Calculated properties

Calculations on the C-vacancy pair (C_Si–Vac_Si) in 3C-silicon carbide (3C polytype, charge -1, spin 3/2, about Cs symmetry, nucleus: Si with 4 C at 1.83 to 1.91 Å, 5.13 Å from the atom with the most spin) with HSE06 yield a net spin on the atom (in its Voronoi cell) of 0.005 electrons, a net s spin on the atom (in its PAW sphere) of -0.003 electrons, a net p spin on the atom (in its PAW sphere) of -0.006 electrons and a net d spin on the atom (in its PAW sphere) of 0.008 electrons.